Simulation summary

crystal	symmetry	system	theory	remark	result
FeTa2S6	C2/m, monoclinic	ultrathin sheet, 2 layers	HSE06	doubtful	theoretical energy gap 0.38 eV
La5Zn3	P4/mmm, tetragonal	-	r²SCAN+SOC	-	near-Fermi-level density of states (DOS, window half-width ≈ 0.4 eV) 1.034 states/eV per atom
Hf2TiS5Se	-	neutral selenium antisite on the sulfur site (site 2 of 5) in a sheet, 27-atom cell	HSE06	-	theoretical largest spacing between adjacent energy levels near the Fermi level 1.308 eV; theoretical occupied-unoccupied gap 1.308 eV
CsBa2Nb3O10	P4/mmm, tetragonal	neutral oxygen vacancy (site 4 of 4), 32-atom cell, from the pure elements	r2SCAN	-	formation energy 6.12 eV
Ge5S2SeTe2	Cm, monoclinic	(010) slab, 7.9 Å film	HISS	-	theoretical energy gap 0.92 eV
ScCu6O8	Fm-3m	-	r2SCAN	-	unit-cell edge length a 9.081 Å
Cu2HfS2Se	C2/m, monoclinic	(001) slab, 13.3 Å film	HSE06	-	specific surface energy 0.33 J m-2
ZrTa3C4	I4/mmm, tetragonal	neutral zirconium antisite on the tantalum site (site 2 of 2), 40-atom cell	r2SCAN	-	near-Fermi-level density of states (DOS, window half-width ≈ 0.4 eV) 0.275 states/eV per atom
ZrTa2N	P4/nmm, tetragonal	-	r²SCAN+SOC	-	volume 15.4 Å3/atom
Nb3B4	Immm, orthorhombic	(010) slab, 8.2 Å film	BEEF-vdW	-	near-Fermi-level density of states (DOS, window half-width ≈ 0.2 eV) 0.541 states/eV per atom
BaCrS3	P63/mmc, hexagonal	substitutional ytterbium impurity at the barium site, 25% Yb	HSE06	-	near-Fermi-level density of states (DOS, window half-width ≈ 0.4 eV) 0.305 states/eV per atom; spin polarization near the Fermi level 46.54 %; total spin moment per cell 8.122 Bohr magnetons; max. atomic spin moment ms 2.364 Bohr magnetons
Ge7Si	P-4m2, tetragonal	neutral germanium vacancy (site 1 of 4), 32-atom cell, Si-rich	LDA	doubtful: it includes the strain energy of another functional's geometry	formation energy 3.17 eV